DFT results

Within r²SCAN, orthorhombic KTlPb (Imma) is found to have a shear modulus μ of 10 GPa and a Young's modulus of elasticity of 26 GPa. Within linear response in r2SCAN, tetragonal Ti3Cu2 (I4/mmm) is found to have an electron-phonon coupling constant of 2.05. rhombohedral ScTi3N4 (R-3m) was studied in r²SCAN, where its density equals 5.14 g cm⁻³, its energy relative to the most stable decomposition products equals 3 meV per atom, its E_coh per atom equals 6.65 eV per atom and its total density of states (TDOS) at EF equals 0.34 per eV per atom. Within r²SCAN, cubic ordered Ba0.25Sr0.75O (Pm-3m) is found to have a lattice contribution to the thermal conductivity along a at 300 K (Boltzmann transport, r2SCAN functional) of 4.01 W/m-K, a lattice contribution to the thermal conductivity along b at 300 K (Boltzmann transport, r2SCAN meta-GGA) of 4.01 W/m-K, a κL along c at 300 K (r2SCAN-BTE) of 4.01 W/m-K, a phonon mean-free-path at a normalised accumulated thermal conductivity of 0.5 at 300 K (Peierls–Boltzmann equation, r²SCAN) of 22.6 nm, an isotope-pure κph at T = 300 K, averaged over directions (BTE, r2SCAN) of 4.01 W/m-K and a proportion of heat-carrying phonon scattering due to four-phonon interactions in an r2SCAN BTE calculation at 300 K of 16.0 %.